At the DFT (PBE) level, the (001) surface of rock-salt InN (9.3 Å film) (remark: doubtful) shows a density of states within about 0.2 eV of the Fermi energy of 0.062 states/eV per atom.
At the DFT (LDA) level, an ultrathin sheet of 2H-NbSe2 (P63/mmc) (3 layers) shows a density of states within about 0.2 eV of the Fermi energy of 0.870 states/eV per atom.
At the DFT (PBE) level, the (100) surface of orthorhombic TiGeSi (Fdd2) (6.1 Å film) shows a density of states within about 0.2 eV of the Fermi energy of 0.742 states/eV per atom.
According to PBE+D3, the (111) surface of Cu (Fm-3m) (10.3 Å film) has a density of states within about 0.2 eV of the Fermi energy of 0.305 states/eV per atom.